Simulation summary

Q: What does ωB97M-V//ωB97X-D3(BJ) give for gaseous GaMe(NMe3) (name: methyl(trimethylamine)gallium)?
A: The ΔE for cation relaxation from the neutral equilibrium structure is -0.54 eV.

Task: estimate the ωB97M-V//ωB97X-D3(BJ) result for gaseous SiClBrI2 (name: bromochlorodiiodosilane).
Answer: energy of the rearranged cation relative to the cation at the neutral geometry -0.49 eV and anion relaxation energy (E_relaxed − E_neutral geometry) -1.17 eV

Q: What does ωB97M-V//ωB97X-D3(BJ) give for gaseous P(NMe2)3 (name: tris(dimethylamino)phosphine)?
A: The ΔE for cation relaxation from the neutral equilibrium structure is -0.79 eV.

Q: What does ωB97M-V//ωB97X-D3(BJ) give for gaseous V(O)H (name: hydridooxovanadium)?
A: The ΔE for cation relaxation from the neutral equilibrium structure is -0.44 eV and the anion relaxation energy (E_relaxed − E_neutral geometry) is -0.09 eV.

Q: What does ωB97M-V//ωB97X-D3(BJ) give for gaseous Zn(OSiMe3) (name: (trimethylsiloxo)zinc)?
A: The energy of the rearranged cation relative to the cation at the neutral geometry is -2.54 eV and the anion relaxation energy (E_relaxed − E_neutral geometry) is -0.25 eV.

Task: estimate the ωB97M-V//ωB97X-D3(BJ) result for gaseous SiCpF (name: (cyclopentadienyl)fluorosilicon).
Answer: ΔE for cation relaxation from the neutral equilibrium structure -0.83 eV

Task: estimate the ωB97M-V//ωB97X-D3(BJ) result for gaseous ZrF(OH)3 (name: fluorotrihydroxozirconium).
Answer: ΔE for cation relaxation from the neutral equilibrium structure -0.76 eV

Task: estimate the ωB97M-V//ωB97X-D3(BJ) result for gaseous ZnCl(iPr-amd) (name: chloro(N,N'-diisopropylacetamidinato)zinc).
Answer: ΔE for cation relaxation from the neutral equilibrium structure -0.19 eV